Simulation summary

Compound	Symmetry	System	Method	Remark	Result	expt.
GeO$_{8}$Ti$_{3}$	P-4m2	-	DFT-PBE	-	D$_{calc}$ 4.114 g/cm^3; ⟨d$_{NN}$⟩ 1.930 Å; a 3.767 Å; unit-cell parameter c 9.788 Å; avg. NN distance at the Ge site (6 neighbors) 1.923 Å	-
O$_{4}$SiSn	P2	+2.4% biaxial strain in the (100) plane	vdW-DF-cx	-	hole eff. mass (directional harmonic avg.) 3.972 m_0	-
O$_{2}$Ti-II	-	+2.4% biaxial strain in the (010) plane, other dimensions held	PET-OMat-S (machine-learned potential)	-	E$_{strained}$ − E$_{unstrained}$ 18.00 meV/atom; mean in-plane stress (negative in compression) 10.95 GPa	-
Br$_{2}$CsGeI	P4/mmm	-	DFT-PBEsol	doubtful: it includes the strain energy of another functional's geometry	heat of formation -1.18 eV per atom	-
rutile-type ZrO2	P42/mnm	+1.2% biaxial strain in the (100) plane	DFT-PBE	-	static relative permittivity 45.7	ZrO2 (phase not stated): static permittivity 25 (gate dielectric)
GeMg$_{2}$O$_{6}$Sn	R3	-	DFT-PBE	-	lowest zone-centre optic mode frequency (negative when imaginary) 196.2 cm^-1; average high-frequency dielectric constant 4.161; orientationally averaged refractive index in the long-wavelength limit 2.040; optical anisotropy Δn (n$_{e}$ − n$_{o}$) 0.019	-
O$_{6}$RuSr$_{2}$Ti	P4/mmm	-0.75% biaxial strain in the (001) plane	SevenNet-0 (machine-learned potential)	-	E$_{strained}$ − E$_{unstrained}$ 1.205 meV/atom; mean in-plane stress (negative in compression) -2.114 GPa	-
Al$_{3}$In$_{3}$N$_{5}$P	P3m1	+1.6% biaxial strain in the (0001) plane	DFT-r2SCAN	doubtful	E$_{strained}$ − E$_{unstrained}$ 4.602 meV/atom	-
CaGa$_{2}$GeO$_{6}$	R-3	at 3 GPa	DFT-PBEsol	-	calculated minimum direct energy gap 3.949 eV	-
CN$_{3}$Nb$_{4}$	Pmmm	-	DFT-PBEsol	-	a 3.103 Å; cell length b 4.388 Å; unit-cell parameter c 6.245 Å; D$_{calc}$ 8.314 g/cm^3; ⟨d$_{NN}$⟩ 2.186 Å	-
Ta3Mo5	Pmmm	-	BLYP	-	density of states N(E) averaged over approximately E$_{F}$ ± 0.2 eV 0.543 states/eV per atom	-
cubic O$_{3}$PbTi	Pm-3m	-	DFT-PBE	-	calculated minimum direct energy gap 1.605 eV	-